Computed values

compound & symmetry & system & method & DOS within ~0.2 eV of E$_{F}$ [states/eV per atom] & spin polarization around the Fermi energy [%] \\
\hline
Ba$_{2}$TiRuO$_{6}$ & P4/mmm & ε$_{biax}$ = +1.5% in the (100) plane & rSCAN & 0.143 & -75.12 \\